DFT results

compound & method & remark & adatom–W bond length (shortest) at the most stable site [Å] & height above the topmost atom of the clean surface at the most stable adsorption site [Å] & Bader partial charge at the energetically preferred site [e] & absolute Hirshfeld spin moment of the adatom at its most stable site [μ_B] \\
\hline
isolated Ni adatom on W(100) & r2SCAN+rVV10 & the slab's magnetism may be an artefact & 2.49 & 1.00 & -0.69 & 0.02 \\